DFT-HSE06 run on LiBe2InSe4 (I-4) finished: heat of formation = -0.9 eV atom⁻¹
HSE06+D3 run on chalcopyrite InGaSb2 finished: heat of formation = -0.1 eV atom⁻¹
DFT-r2SCAN run on Li7AlNb2O10 (P-1) finished: heat of formation = -2.7 eV atom⁻¹
DFT-r2SCAN run on Fe7Cu6Si3 (P4/mmm) finished: heat of formation = -0.1 eV atom⁻¹
r2SCAN+rVV10 run on Ba6Mg7F26 (Immm) finished: heat of formation = -4.1 eV atom⁻¹
r2SCAN+U run on cubic titanium pyrophosphate (Pa-3) finished: heat of formation = -2.7 eV atom⁻¹
r2SCAN+rVV10 run on ScVO4 (scandium vanadate) (Pnma) finished: heat of formation = -3.2 eV atom⁻¹
r2SCAN+rVV10 run on GdFeSc30Te16S32 (Pmm2) finished: heat of formation = -1.9 eV atom⁻¹
DFT-r2SCAN run on RbK2Li9Nb12O24 (P-31m) finished: heat of formation = -2.5 eV atom⁻¹
r2SCAN+D4 run on 2H-tantalum diselenide finished: heat of formation = -0.9 eV atom⁻¹
DFT-r2SCAN run on In2Ti4V2N5 (P-3m1) finished: heat of formation = -1.4 eV atom⁻¹
DFT-r2SCAN run on Mn4Ni6CuGe6 (Im-3m) finished: heat of formation = -0.2 eV atom⁻¹